Computed values

Task: estimate the HSE result for TlCaFe2Br8 (P1).
Answer: calculated band gap 1.55 eV